DFT results

Task: estimate the HSE06 result for Sr2AlNbO6 [Fm-3m] (+1.5% biaxial strain in the (111) plane).
Answer: calculated minimum vertical band gap 4.468 eV, strain energy E_s 6.445 meV per atom and average in-plane stress (σ_xx + σ_yy)/2 (tensile > 0) 5.746 GPa

Q: What does r2SCAN give for tetragonal cesium tetrachloromanganate(II) (Cs₂MnCl₄) [I4/mmm, tetragonal] (remark: not the ground state; doubtful)?
A: The CBM effective mass is 1.35 m0.

Q: What does r²SCAN+SOC give for cubic AuBiAs [P2₁3, cubic]?
A: The calculated bandgap energy is 0.0 eV.

Task: estimate the AM05+U result for rhombohedral FrCrSe₂ [R-3m, rhombohedral].
Answer: CBM effective mass 0.28 m0

Task: estimate the PBEsol result for tetragonal FeZrF₆ [P4/mmm, tetragonal] (P4/mmm ordering, 67% unlike pairs).
Answer: net magnetization 0.5 Bohr magnetons per atom

Q: What does HSE12s give for Fe2Co2Cu5Au3 [Cm] (-1.5% biaxial strain in the (001) plane, other dimensions held)?
A: The calculated bandgap energy is 0.0 eV.

Task: estimate the PET-OMat-S+D3(BJ) (machine-learned potential) result for β-bismuth oxide.
Answer: VRH shear modulus G 31.71 GPa, Hill Young's modulus E_H 69.70 GPa, elastic modulus C11 65.86 GPa, elastic modulus C12 6.47 GPa, elastic modulus C13 8.11 GPa and elastic modulus C33 85.94 GPa
In the lab, Bi2O3 (β (tetragonal)) shows a Young's modulus of 90 GPa (490 nm film on fused quartz, (021) oriented, nanoindentation).

Q: What does PBEsol give for monoclinic In₃AsSb₂ [Cm, monoclinic]?
A: The mean atomic volume is 25 Å^3/atom.

Q: What does vdW-DF-cx give for tetragonal TaCo₆Cu [P4/mmm, tetragonal] (uniaxial [001] strain of +3%)?
A: The net magnetization is 0.9 Bohr magnetons per atom.

Q: What does PBEsol give for tetragonal ScZr₄TiGe₄ [P4/m, tetragonal]?
A: The incompressibility is 129 GPa.

Q: What does r2SCAN give for monoclinic Li₂PbSnS₂Se₂ [P2, monoclinic] ((001) plane strained biaxially by +1.5%)?
A: The mean atomic volume is 24 Å^3/atom.

Q: What does GFN1-xTB (tight binding) give for tetragonal ordered InP₀.₄As₀.₆ [I-4m2, tetragonal]?
A: The mean atomic volume is 27 Å^3/atom.